neighbouring Nb_W + P_Se defect pair in a free-standing 2H-WSe$_{2}$ monolayer | r²SCAN+rVV10 (remark: depends on the cell's size; a lower bound, as the guest's own compounds aren't counted; not checked against measurements) | formation energy when neutral (W-rich, with Nb from bcc Nb and P from black P): -0.22 eV | formation energy when neutral (Se-rich, with Nb from bcc Nb and P from black P): -1.03 eV